- NbRu₂Ta₂W (space group Cmmm), external pressure of 15 GPa: DFT-r2SCAN volume 15.3 Å³ per atom
- Co₂MnSn (space group Fm3̄m), biaxially strained by +1.5% in the (001) plane: DFT-r2SCAN lowest optical phonon at the zone centre (negative if imaginary) 197.6 cm⁻¹
- AgPdSc₂ (space group P4/mmm): vdW-DF-cx (remark: without LO-TO splitting) top optical phonon 249 cm⁻¹
- NaCl-type GaTe, +2.25% [001]/[110] shear strain: DFT (LDA) density of states within about 0.2 eV of the Fermi level 0.414 states/eV per atom, mean Fermi velocity 11.09 10⁵ m/s
- CoNiRh₂ (space group I4̄m2): DFT-r2SCAN density 10.64 g/cm³, mean distance to the nearest neighbour 2.594 Å, lattice constant a 3.668 Å, lattice constant c 7.504 Å, mean distance from the Ni site to its 12 nearest neighbours 2.614 Å
- Si₇Sn₃ (space group I4̄m2), biaxially strained by -1.5% in the (001) plane: HSE12s volume 23.4 Å³ per atom
- Au₂Se₃Si (space group Cc): DFT (LDA) theoretical smallest direct gap 1.081 eV
- CsI₄K₂Rb (space group P2/m), external pressure of 4 GPa: DFT-r2SCAN lattice constant a 8.306 Å, lattice constant b 4.727 Å, lattice constant c 8.603 Å, density 4.162 g/cm³, mean distance to the nearest neighbour 3.357 Å, shortest distance from Cs to its first shell of neighbours 3.561 Å
- CuGePS (space group R3m): PET-OMAD-S (machine-learned potential) elastic constant C44 34.34 GPa, Poisson's ratio (Hill average) 0.310, longitudinal speed of sound in a polycrystal 5.455 km/s, transverse speed of sound in a polycrystal 2.861 km/s, elastic Debye temperature 360.5 K
- Al₂PSb (space group Pmc2₁): DFT-r2SCAN theoretical smallest direct gap 1.194 eV
- KNi₂Se₂ (space group I4/mmm), external pressure of 12 GPa: HISS (remark: doubtful: it relaxed to a cell whose proportions differ from the given one's by over 8%) density of states within about 0.2 eV of the Fermi level 0.517 states/eV per atom
- calcite-type BLuO₃: DFT (LDA) theoretical band gap 5.11 eV
- CsScS2 (space group P63/mmc), -4.5% uniaxial strain along [1-100], other dimensions held: rVV10 energy relative to the unstrained cell 15.20 meV/atom, uniaxial stress, positive in tension -4.295 GPa
- brownmillerite In₂O₅Sr₂, -0.8% axial strain in the [100] direction: DFT-r2SCAN static permittivity 12.7
- GaHf₃Rh₆Zn₂ (space group Immm): DFT-r2SCAN volume 15.2 Å³ per atom
- AlAs₃Ga₃P (space group Pmm2), +0.75% axial strain in the [010] direction: DD-r2SCANH theoretical band gap 1.87 eV